Computed values

| crystal | space group | case | functional | remark | substitution energy [eV] |
|---|---|---|---|---|---|
| G-phase Ti6Ni7Al16 | - | cadmium atom occupying an aluminum lattice site (12-fold site), 1-in-16 replacement | DFT (LDA) | doubtful: it includes the strain energy of another functional's geometry | 1.60 |
| N5 Sc4 Y1 | R-3m | carbon atom occupying a nitrogen lattice site (site 1 of 3), 1-in-15 replacement | DFT (LDA) | doubtful: it includes the strain energy of another functional's geometry | 4.90 |
| F6 Pd1 Tl2 | P-3m1 | indium atom occupying a thallium lattice site, 1-in-6 replacement | DFT-PBEsol | - | 0.29 |
| TaPd | P4/nmm | Pb substituting for Pd, 1 in 16 | r2SCAN+rVV10 | - | 2.19 |
| Bi2 Mn1 O6 Pd1 | R3 | chromium atom occupying a manganese lattice site, 1-in-4 replacement | DFT-r2SCAN | not the ground state; doubtful: the cells may be in different spin or electronic states, so their differences needn't come from the stated change | 0.30 |
| Co2AlSi2 | P-3m1 | Ru substituting for Co, 1 in 12 | MACE-MPA-0 (machine-learned potential) | - | 0.45 |
| Bi1 La3 Sn4 | I4/mcm | magnesium atom occupying a tin lattice site, 1-in-16 replacement | r2SCAN+SOC | doubtful: it includes the strain energy of another functional's geometry | 0.21 |
| TiPdTe4 | P-3m1 | Pt substituting for Pd, 1 in 4 | DFT-HSE06 | doubtful: it includes the strain energy of another functional's geometry | -0.42 |
| Ba2ScRuO6 | Fm-3m | La substituting for Ba, 1 in 6 | MACE-MPA-0 (machine-learned potential) | not the ground state | -1.91 |
| In4Sn | C2/m | Pb substituting for Sn, 1 in 6 | DFT-PBEsol | - | 0.26 |
| Hf2 Ni1 Ti1 | P4/mmm | niobium atom occupying a hafnium lattice site, 1-in-16 replacement | r2SCAN+rVV10 | doubtful: the cells may differ in a second way, such as a distortion that only some of them made, so their differences needn't come from the stated change | 0.26 |
| Pd2Si | P31m | Cu substituting for Pd (4-fold site), 1 in 18 | DFT-r2SCAN | - | 0.88 |
| In1 S6 Sc3 | R3 | arsenic atom occupying a sulfur lattice site (site 2 of 2), 1-in-24 replacement | r2SCAN+D3(BJ) | doubtful: it includes the strain energy of another functional's geometry | 2.82 |
| Nb2 S7 Te1 W2 | P3m1 | scandium atom occupying a tungsten lattice site (site 2 of 2), 1-in-6 replacement | r2SCAN+D3(BJ) | - | -1.28 |
| chalcopyrite CuGaS2 | - | beryllium atom occupying a copper lattice site, 1-in-8 replacement | PET-OMat-S (machine-learned potential) | - | -0.21 |
| Cd1 N2 Si1 | Pna2_1 | phosphorus atom occupying a nitrogen lattice site (site 2 of 2), 1-in-16 replacement | MACE-MPA-0 (machine-learned potential) | - | 2.31 |
| TiNbCo8Cu2 | Cm | Pd substituting for Cu (next to 12 Co, 3 Cu and 1 Nb), 1 in 6 | SOGGA11 | doubtful: it includes the strain energy of another functional's geometry | -0.59 |
| bcc In | - | lanthanum substitutional, 1-in-32 replacement | MACE-MPA-0 (machine-learned potential) | - | -1.45 |
| Ge5 Se2 Sn2 Te5 | Cm | iodine atom occupying a selenium lattice site (next to 6 Ge), 1-in-6 replacement | DFT-PBEsol | - | 0.53 |
| Al3 Ga4 In1 N8 | Cm | magnesium atom occupying an aluminum lattice site (site 3 of 3), 1-in-9 replacement | DFT (LDA) | doubtful: it includes the strain energy of another functional's geometry | 3.03 |
| B1 Cu1 S2 | I-42d | selenium atom occupying a sulfur lattice site, 1-in-16 replacement | DFT-r2SCAN | - | 0.67 |
| Ti5Ge3 | P63/mcm | Ni substituting for Ge, 1 in 12 | DFT-r2SCAN | - | 1.57 |
| As2Te3 | P-1 | Bi substituting for Te (6-fold site), 1 in 21 | rVV10 | - | 0.74 |
| C4 Sc2 Zr3 | C2/m | niobium atom occupying a zirconium lattice site (6-fold site), 1-in-9 replacement | DFT-HSE06 | - | 0.07 |
| Ti1 V1 | P4/nmm | zirconium atom occupying a titanium lattice site, 1-in-16 replacement | PET-OMAD-S (machine-learned potential) | - | 0.17 |
| Al2 Ba1 S2 Se2 | Cccm | phosphorus atom occupying a sulfur lattice site, 1-in-8 replacement | DFT-HSE06 | - | 2.97 |
| Ge1 Mg2 N4 Si1 | Pmn2_1 | iron atom occupying a silicon lattice site, 1-in-4 replacement | DFT-PBEsol | - | 4.74 |
| Ge1 Se4 Sn3 | Pm | bismuth atom occupying a selenium lattice site (site 1 of 4), 1-in-16 replacement | optB86b-vdW | doubtful: it includes the strain energy of another functional's geometry | 1.59 |
| A15 V3Ge | Pm-3n | As substituting for Ge, 1 in 8 | DFT-HSE06 | - | -0.83 |
| In2Ge2O7 | Fd-3m | W substituting for Ge, 1 in 8 | r2SCAN+rVV10 | doubtful: it includes the strain energy of another functional's geometry | 0.71 |
| Nb5 Se4 | I4/m | nitrogen atom occupying a selenium lattice site, 1-in-12 replacement | DFT-r2SCAN | - | 0.98 |
| CsCl-type RhIn | Pm-3m | Ti substituting for Rh, 1 in 16 | DFT-r2SCAN | doubtful | 1.07 |